Simulation summary

1. NbMoCo6 (space group P-6m2): PET-OMat-S (machine-learned potential) formation energy -0.12 eV per atom
2. NaFeSn (space group P63/mmc): PBE (remark: not the ground state) formation energy 0.29 eV per atom
3. GaAl₂N₂P (space group P2₁, no. 4): PET-OMat-S (machine-learned potential) formation energy -0.80 eV per atom
4. Sr3Ru2SnO9 (space group Cmmm): PBEsol (remark: doubtful: it includes the strain energy of another functional's geometry) formation energy -2.07 eV per atom